Compound & Space group & Functional & Calculated E$_{gap}$ [eV] \\
\hline
Rb$_2$TcBr$_4$Cl$_2$ & I4/mmm & r²SCAN+rVV10 & 1.86 \\